| compound | symmetry | case | theory | remark | result |
|---|---|---|---|---|---|
| HfMoN$_2$ (hafnium molybdenum nitride) | P$\bar{6}$m2 | Mo$_{Hf}^{0}$, 32-atom simulation cell | SCAN | - | density of states within about 0.4 eV of the Fermi level 0.455 states/eV per atom |
| Fe$_8$Co$_2$Si (iron cobalt silicide) | C2/m | (100) surface, 13.7 Å thick | PBEsol | - | net moment 1.97 μB/atom |
| Pd-Pt-Au-Zn compound Pd$_3$PtAu$_2$Zn$_2$ | I4mm | - | r²SCAN | - | density of states within about 0.4 eV of the Fermi level 0.284 states/eV per atom; energy of mixing from Pd2AuZn and Pt2AuZn in the P4/mmm structure -3.925 meV/atom |
| CaCo$_2$As$_2$ (calcium cobalt arsenide) | P4/nmm | (100) surface, 4.0 Å thick | optPBE-vdW | - | density of states within about 0.2 eV of the Fermi level 0.931 states/eV per atom; spin polarisation near the Fermi level -31.41 %; largest spin moment on one atom 1.041 μB |
| TaMoO4 | Cmmm | (100) surface, 3.5 Å film | PBEsol | - | surface energy 1.23 J/m2 |
| Mn3Ru2CoAs3 | Amm2 | (010) surface, 16.5 Å film | PBEsol | - | work function 4.36 eV |
| Sc-Ru-Bi compound Sc$_6$RuBi$_2$ | P$\bar{6}$2m | V$_{Bi}^{0}$, 27-atom simulation cell | HSE06 | - | density of states within about 0.4 eV of the Fermi level 0.677 states/eV per atom |
| La$_2$AgCu$_3$As$_4$ (lanthanum silver copper arsenide) | C222 | Ge$_{As}$ (site 2 of 3), 1/12 substitution | r²SCAN | - | lattice constant a 6.230 Å; lattice constant b 6.197 Å; lattice constant c 9.976 Å; mean distance from the doped site to its 4 nearest neighbours 2.473 Å; change in volume per atom -0.366 % |
| Sc-Ti-Pd compound ScTiPd$_2$ | P4/mmm | V$_{Sc}^{0}$, 32-atom host supercell, chemical potentials taken from the elemental phases | PET-MAD-S 1.6 (machine-learned potential) | - | defect formation energy 1.24 eV |
| In-Sn compound In$_4$Sn$_5$ | I4/mmm | Pb$_{Sn}$ (next to 8 In and 4 Sn), 1/15 substitution | vdW-DF-cx | doubtful | density of states within about 0.4 eV of the Fermi level 0.450 states/eV per atom |
| Sc-Zr-Ti-Al compound ScZrTiAl | P4/nmm | (100) surface, 8.3 Å thick | r²SCAN | - | density of states within about 0.2 eV of the Fermi level 1.222 states/eV per atom |
| Y$_5$TeSe$_5$(010) surface | C2/m | 8.6 Å thick | PBEsol | - | calculated band gap 0.00 eV |